Simulation summary

At the r2SCAN level, an O atom (bonded to 1 In, 2 Ga and 2 Zn; 3.16 Å from the defect) at interstitial H (charge -1; as a hydroxyl; nearest metals Ga at 2.6 Å, Zn at 2.6 Å, Zn at 2.8 Å, In at 2.9 Å and In at 3.1 Å) in InGaZnO4 with an amorphous structure (remark: such values missed their lab check; a learned potential made the glass; metals trap two of the electrons, and in HSE06 such forms are almost never as stable as charge +1) shows a ¹⁷O quadrupole coupling constant (C_Q) of 2.13 MHz and an EFG asymmetry parameter η of 0.51.